cubic Cs2KRuC6N6 (space group Fm-3m) / SCAN+rVV10 / net moment 0.06 μB/atom
monoclinic TaCo2 (space group C2/m) / WC / net moment 0.06 μB/atom
tetragonal Sr2NiO3Br (space group P4/nmm), with the lattice vectors of Sr2NiO3Cl / HSE / net moment 0.14 μB/atom
tetragonal SrNiMnGe2 (space group I-4m2) / SCAN / net moment 0.64 μB/atom
rhombohedral Sc2NiInO6 (space group R3) / LDA+U / net moment 0.30 μB/atom
monoclinic HfTa2VS8 (space group P2/m) / HSE03 / net moment 0.14 μB/atom
monoclinic Sc4Mn2Fe2Si3Ge (space group Pm), (010) biaxial strain, ε = +1.5% / r²SCAN / net moment 0.99 μB/atom
rhombohedral PtNi3O6 (space group R3) / r2SCAN+rVV10 (remark: not the ground state) / net moment 0.40 μB/atom